* orthorhombic CrVGe2O8 (space group Imm2): r²SCAN bulk modulus 250 GPa
* La2NiAgZn (space group P21/m): PET-OMat-S (machine-learned potential) bulk modulus 45 GPa
* orthorhombic VHfO4 (space group Pmmm): GGA-PBEsol bulk modulus 224 GPa
* orthorhombic AlCr5V6 (space group Immm): GGA-PBEsol bulk modulus 222 GPa
* monoclinic In5P3Sb2 (space group C2): GGA-PBEsol bulk modulus 55 GPa
* Mn4Ru8SbAs3 (space group Pm-3m): MACE-MPA-0 (machine-learned potential) bulk modulus 222 GPa
* K2PdTe2 (space group Cmc21): GGA-PBEsol bulk modulus 23 GPa
* orthorhombic Ta3ZrMg5 (space group Imm2): PET-OMAD-S (machine-learned potential) bulk modulus 64 GPa
* orthorhombic Mo2WTa (space group Immm): PET-OMAD-S (machine-learned potential) bulk modulus 249 GPa
* Sr2SnS3 (space group C2/c): GGA-PBEsol bulk modulus 50 GPa
* orthorhombic AlCsH2 (space group Cmcm): PET-OMat-S+D3(BJ) (machine-learned potential) bulk modulus 17 GPa
* tetragonal In2CuAgSe4 (space group I-42m): PET-OMAD-S (machine-learned potential) bulk modulus 57 GPa
* Y4PtIn3 (space group P4/mmm): GGA-PBEsol bulk modulus 73 GPa
* Fe3Co3Ni (space group R3m): SevenNet-l3i5 (machine-learned potential) bulk modulus 198 GPa
* CoPd3Ni4 (space group I4/mmm): EAM (force field) bulk modulus 154 GPa
* rhombohedral Ag3K3As2 (space group R-3m): HSE bulk modulus 24 GPa
* BaMo2WSe3 (space group P21/m): PET-MAD-S 1.6 (machine-learned potential) bulk modulus 51 GPa
* orthorhombic Al4Ag2Cu3 (space group Imm2): PET-OMat-S (machine-learned potential) bulk modulus 103 GPa
* monoclinic Zn8HgCdS2Te8 (space group Cm): Stillinger-Weber (force field) bulk modulus 60 GPa
* orthorhombic InAl3Ga4Mn4 (space group Imm2): r²SCAN (remark: doubtful) bulk modulus 83 GPa
* tetragonal Pd2Sc2Ca (space group P4/mbm): GGA-PBEsol bulk modulus 78 GPa
* cubic Fe5Ge3 (space group Im-3m): rVV10 bulk modulus 195 GPa
* tetragonal Ru2ZrSi2 (space group I4/mmm): MACE-MPA-0 (machine-learned potential) bulk modulus 196 GPa
* orthorhombic ZnLaSi (space group F222): r²SCAN bulk modulus 79 GPa